Simulation summary

Compound  Case  Method  Remark  Result
a-HfO₂/a-In₃GaZn₂O₈ interface with a nearby oxygen vacancy  distance to interface 2 = 6.6 Å, in a-In₃GaZn₂O₈, nearest neighbors 1 × Ga, 1 × In, 1 × Zn  HISS  one site in one model; the defect moves or rebonds away from this site; a nearby site is lower; a lower state of another sort isn't counted; not converged with the cell's size; a lower structure may be missing; the same calculation in HSE06 missed its lab check  transition level above valence band of amorphous In3GaZn2O8 (+2/0) 2.14 eV
complex of one oxygen vacancy and 2 hydrogen atoms near the a-Al₂O₃/a-In₃GaZn₂O₈ interface  6.7 Å into the a-In₃GaZn₂O₈ from interface 2  HISS  one site in one model; the glass itself may hold the carrier; the passivant doesn't stay bonded at the defect; the defect moves or rebonds away from this site; an unsure charge correction; the same calculation in HSE06 missed its lab check  transition level above valence band of amorphous In3GaZn2O8 (+4/+2) 2.93 eV